Simulation summary

Pt5SnSb in P4/mmm, at 6 GPa | GGA-PBEsol | mean atomic volume: 17 Å3/atom
CSe2 in Cmce | rVV10 | computed Eg (direct): 1.736 eV
hexagonal Al₃CuNi₂Y₃ in P6̄2m | SevenNet-0 (machine-learned potential) | C44: 32.62 GPa | Voigt-Reuss-Hill Poisson ratio ν_VRH: 0.378 | aggregate compressional wave velocity VP: 4.726 km/s | polycrystalline transverse sound velocity: 2.095 km/s | elastic Debye temperature θD: 266.7 K
monoclinic SnCuCl₃ in Pm | GGA-PBEsol | conduction-band effective mass: 0.60 m_0